Formula  Space group  Case  Theory  Remark  Result
Ta3Ru5B2  P4/mbm  uniaxially strained by -3.6% along [110], zero transverse strain  GGA-PBE  -  mean nearest-neighbour distance 2.310 angstrom; shortest center-to-vertex distance in the B coordination polyhedron 2.159 angstrom; longest B–neighbour distance in the first coordination sphere 2.203 angstrom
C  -  sheet, +0.5% uniaxial strain in its plane, at right angles to a shortest lattice vector  GGA-PBE  doubtful: the k-mesh, or the interpolation on it, may be too coarse  mean nearest-neighbour distance 1.422 angstrom; shortest center-to-vertex distance in the C coordination polyhedron 1.422 angstrom; longest C–neighbour distance in the first coordination sphere 1.433 angstrom; in-plane transverse strain -0.196 %